{"compound": "TaRuGe (tantalum ruthenium germanide)", "space_group": "#187", "method": "DFT-PBEsol", "average volume per atom [Å³ per atom]": 15.1}
{"compound": "Sc2SiGeO7", "space_group": "Imma", "method": "WC", "remark": "doubtful: it includes the strain energy of another functional's geometry", "ΔE_mix vs. Fd3̄m Sc₂Si₂O₇ and Fd3̄m Sc₂Ge₂O₇ [meV per atom]": 2.519}
{"compound": "Bi₂S₃O₁₂", "space_group": "#15", "system": "point defect Ag_Bi, 1/4 substitution", "method": "SevenNet-l3i5+D3(BJ) (machine-learned potential)", "energy of substitution [eV]": 4.79}
{"compound": "intermetallic PdCo₂AuIn₆", "space_group": "#6", "method": "DFT-PBEsol", "N(E) within ~0.4 eV of EF [states/eV per atom]": 0.544}